Task: estimate the DFT-HSE06 result for F at the N position neighboring As at the N position in GaN (charge +1, spin 1/2, about C1 symmetry, nucleus: Ga with 3 N at 1.93 to 1.94 Å and 1 As at 2.31 Å, 3.69 Å from the atom with the most spin) (remark: this charge is never the stable one; the isotropic part lacks core polarization).
Answer: principal ⁶⁹Ga hyperfine value (smallest in size) 40.7 MHz, principal ⁶⁹Ga hyperfine value (middle in size) 40.9 MHz and principal ⁶⁹Ga hyperfine value (largest in size) 49.7 MHz

Task: estimate the r²SCAN ΔSCF result for an O atom (bonded to 3 Hf at 2.01 to 2.20 Å; 3.1 Å from the defect's centre; 4.3 Å into the amorphous HfO2 from the electrode's outer plane) at interstitial N (2.2 Å into the amorphous HfO2 from the electrode's outer plane) in a stack of amorphous HfO2 capacitor with TiN(001) electrodes (remark: atoms' shifts narrowly missed their lab check; one small model of the interface; the stack has a lower, rebuilt form; includes a wider rearrangement of the stack).
Answer: core-level O 1s binding-energy shift (relative to the same atom without the defect) -1.18 eV

Q: What does ωB97M-V//ωB97X-D3(BJ) give for electron-impact ion-pair formation WF6(THF) → WF5(THF)⁺ + F⁻ in the gas phase (thf: tetrahydrofuran) (remark: not checked against measurements)?
A: The thermochemical threshold energy at 0 K is 8.12 eV.

Q: What does transition-state theory with Eckart tunneling on PW6B95-D3(BJ)//ωB97X-D3(BJ) give for the protonolysis reaction MoF6(g) + CH3CH2OH(g) → Mo(CH3CH2O)F5(g) + HF(g) (remark: the same calculation in ωB97M-V missed its lab check on rates)?
A: The log10 of the rate constant in cm³ molecule⁻¹ s⁻¹ (100 °C, high-pressure limit) is -20.3, the log10 of the rate constant in cm³ molecule⁻¹ s⁻¹ (200 °C, high-pressure limit) is -19.1, the log10 of the rate constant in cm³ molecule⁻¹ s⁻¹ (300 °C, high-pressure limit) is -18.3 and the log10 of the rate constant in cm³ molecule⁻¹ s⁻¹ (400 °C, high-pressure limit) is -17.8.

Task: estimate the DLPNO-CCSD(T)/CBS//B3LYP-D4 plus ωB97M-V/SMD solvation result for the breaking of the Si-O bond in a cluster model of SiO2, SiF3-OSiH3, on reaction with HF2⁻ in the aqueous phase (2 further explicit waters, etchant at 1 mol/L, associative path) (remark: this method missed its lab check).
Answer: Gibbs energy of the reactant complex relative to the separated reactants (25 °C) 27.5 kJ/mol, Gibbs energy of the first intermediate relative to the separated reactants (adduct, 25 °C) -16.8 kJ/mol, Gibbs energy of the second transition state relative to the separated reactants (Si-F forms and H transfer, 25 °C) 4.4 kJ/mol, Gibbs energy of the second intermediate relative to the separated reactants (adduct, 25 °C) 0.6 kJ/mol, Gibbs energy of the third transition state relative to the separated reactants (2 H transfers, 25 °C) 4.2 kJ/mol and Gibbs energy of the third intermediate relative to the separated reactants (adduct, 25 °C) -36.3 kJ/mol

Task: estimate the RPBE//r²SCAN+rVV10 result for the reaction Ga(N2H4)2* + 3 F* → Ga vacancy + GaF3(N2H4)2(g) at a top Ga atom (originally bonded to 5 F) on five-coordinate site of GaF3(01-12) (2.01 nm² cell) (remark: not checked against measurements; a state may be metastable).
Answer: desorption energy of the etch product 1.95 eV

Task: estimate the r²SCAN + Kubo-Greenwood on PBEsol geometries result for silver atoms randomly occupying nickel lattice sites in NiSi (space group Pnma) (6.2 per 100 lattice sites, or 12% of the Ni sites, atoms at rest, averaged over directions) (remark: the extrapolation to zero broadening is over 20% unsure).
Answer: residual resistivity 10.7 μΩ cm and residual resistivity per defect concentration 1.7 μΩ cm per % of sites

Task: estimate the RPBE result for interfacial Ca at coincident Mo(001)/TiN(001) (one solute atom per 0.79 nm², matched at 8:9 surface cells, rotated by 45°, TiN strained by -0.7% and -0.7%) (remark: the same calculation in r2SCAN missed its lab check; an idealized interface, with no sites tried inside the TiN).
Answer: Rice-Wang change in the work of separation per solute atom (negative if embrittling) (solute on the Mo fracture surface) -2.00 eV